DFT results

compound	symmetry	case	functional	remark	highest optical phonon frequency at Γ [cm^-1]
AgIn	P4/mmm	+3.6% (001) biaxial strain, out-of-plane dimension fixed	PET-OMat-S (machine-learned potential)	without LO-TO splitting	98